We ran r2SCAN meta-GGA on the Rh₄MoZr₅ (101) surface (space group P4/mmm, tetragonal) (12.9 Å thick film) and found that its specific surface energy is 2.33 J/m^2.
When the PtK₂RbO₄ (100) surface (space group I-4m2, tetragonal) (12.7 Å thick film) is calculated with WC (remark: doubtful: it includes the strain energy of another functional's geometry), the specific surface energy is 0.54 J/m^2.
When the PdY₂Se (11-20) surface (space group R-3m, rhombohedral) (7.9 Å thick film) is calculated with HSE06 hybrid DFT (remark: doubtful: it includes the strain energy of another functional's geometry), the specific surface energy is 0.92 J/m^2.
When the (110) surface of VMoFe2 (space group P4/mmm) (7.7 Å film) is calculated with DFT (PBEsol), the specific surface energy is 3.12 J/m^2.
We ran AM05 on the ordered Ta₀.₁Nb₀.₉ (101) surface (space group P4/mmm, tetragonal) (12.8 Å thick film) (remark: doubtful: it includes the strain energy of another functional's geometry) and found that its specific surface energy is 2.74 J/m^2.
When the (100) surface of YPd2Zn4 (space group P42/mnm) (3.7 Å film) is calculated with HISS (remark: doubtful: it includes the strain energy of another functional's geometry), the specific surface energy is 1.42 J/m^2.
When the Ti₆O (100) surface (space group Cmmm, orthorhombic) (8.8 Å thick film) is calculated with PET-MAD-S 1.6 (machine-learned potential), the specific surface energy is 2.17 J/m^2.
We ran SevenNet-0 (machine-learned potential) on the CuNiMo (11-20) surface (space group P-6m2, hexagonal) (4.1 Å thick film) and found that its specific surface energy is 1.70 J/m^2.